First-principles data

LaMnCuSi2 (space group I-4m2) | r2SCAN | electrons per atom (filled shells, La 5d): 2.4 | band centre from the Fermi level (filled shells, La 5d): -2.84 eV | electrons per atom (filled shells, La 4f): 0.2 | band centre from the Fermi level (filled shells, La 4f): -2.01 eV | electrons per atom (filled shells, Mn 3d): 5.6 | band centre from the Fermi level (filled shells, Mn 3d): -3.12 eV